Computed values

Cu3CaSi2 (P6_3/mmc) / BEEF-vdW (remark: doubtful: it includes the strain energy of another functional's geometry) / energy relative to the P6/mmm structure -29.91 meV/atom
beta-tin Si (I41/amd) / MACE-MPA-0 (machine-learned potential) / energy relative to the P6/mmm structure -24.54 meV/atom